According to DFT (r2SCAN), Fe2RuCo3Ga6 [C2/m, no. 12] (remark: doubtful: the cell and its end members may not have kept one structure) has a mixing energy relative to FeCoGa2 and RuCoGa2 in the P4/mmm structure of 0.068 meV per atom.